{"formula": "tetragonal Mn3Pd12In", "sg": "P4/mmm", "xc": "r2SCAN", "nearest neighbours (Mn–Pd) [Å]": 2.75, "nearest neighbours (Pd–Pd) [Å]": 2.75, "nearest neighbours (Pd–In) [Å]": 2.77}
{"formula": "rhombohedral K2ScInI6", "sg": "R3", "xc": "r2SCAN+rVV10", "nearest neighbours (Sc–I) [Å]": 2.89, "nearest neighbours (In–I) [Å]": 3.30, "nearest neighbours (K–I) [Å]": 3.47}
{"formula": "tetragonal Y2MgZr", "sg": "P4/mmm", "xc": "r2SCAN", "nearest neighbours (Y–Zr) [Å]": 3.35, "nearest neighbours (Y–Mg) [Å]": 3.39}
{"formula": "orthorhombic Sr3Au2Zn9", "sg": "Immm", "xc": "r2SCAN", "nearest neighbours (Zn–Zn) [Å]": 2.61, "nearest neighbours (Au–Zn) [Å]": 2.64, "nearest neighbours (Sr–Zn) [Å]": 3.13}
{"formula": "monoclinic Li3Y2ScSe6", "sg": "C2/m", "xc": "r2SCAN", "nearest neighbours (Sc–Se) [Å]": 2.73, "nearest neighbours (Li–Se) [Å]": 2.77, "nearest neighbours (Y–Se) [Å]": 2.84}
{"formula": "orthorhombic Ag4PoSe", "sg": "Amm2", "xc": "r2SCAN", "nearest neighbours (Ag–Se) [Å]": 2.79, "nearest neighbours (Ag–Po) [Å]": 2.96}
{"formula": "trigonal W3MoSe2S6", "sg": "P3m1", "xc": "r2SCAN+rVV10", "nearest neighbours (Mo–S) [Å]": 2.41, "nearest neighbours (W–S) [Å]": 2.41, "nearest neighbours (W–Se) [Å]": 2.51}
{"formula": "cubic MgPtAs", "sg": "F-43m", "xc": "r2SCAN", "nearest neighbours (Mg–Pt) [Å]": 2.62, "nearest neighbours (Pt–As) [Å]": 2.62}
{"formula": "orthorhombic Ti6VBi", "sg": "Amm2", "xc": "r2SCAN", "nearest neighbours (Ti–V) [Å]": 2.75, "nearest neighbours (Ti–Ti) [Å]": 2.76, "nearest neighbours (Ti–Bi) [Å]": 2.88}
{"formula": "CsRb2SbSe4", "sg": "I-4", "xc": "r2SCAN+rVV10", "nearest neighbours (Sb–Se) [Å]": 2.48, "nearest neighbours (Rb–Se) [Å]": 3.31, "nearest neighbours (Cs–Se) [Å]": 3.51}
{"formula": "tetragonal YRu4Si2", "sg": "P42/mnm", "xc": "r2SCAN", "nearest neighbours (Ru–Si) [Å]": 2.40, "nearest neighbours (Y–Si) [Å]": 2.97}
{"formula": "rhombohedral BaMg2Zn", "sg": "R3m", "xc": "r2SCAN", "nearest neighbours (Mg–Zn) [Å]": 2.79, "nearest neighbours (Mg–Mg) [Å]": 2.93, "nearest neighbours (Ba–Zn) [Å]": 3.54}
{"formula": "orthorhombic BaAuAs2", "sg": "Cmcm", "xc": "r2SCAN+rVV10", "nearest neighbours (As–As) [Å]": 2.61, "nearest neighbours (Au–As) [Å]": 2.64, "nearest neighbours (Ba–As) [Å]": 3.36}
{"formula": "tetragonal ScFePt2", "sg": "P4/mmm", "xc": "r2SCAN", "nearest neighbours (Fe–Pt) [Å]": 2.76, "nearest neighbours (Sc–Pt) [Å]": 2.76}
{"formula": "trigonal Ca3Cu2Zn2As4", "sg": "P-3m1", "xc": "r2SCAN", "nearest neighbours (Cu–As) [Å]": 2.40, "nearest neighbours (Zn–As) [Å]": 2.52, "nearest neighbours (Ca–As) [Å]": 3.01}
{"formula": "Sr3In2", "sg": "C2/c", "xc": "r2SCAN", "nearest neighbours (In–In) [Å]": 2.92, "nearest neighbours (Sr–In) [Å]": 3.41}